Calculated properties

PBE predicts that Ni3Co3FeMn in No. 166 has a net spin moment of 1.41 μ_B/atom.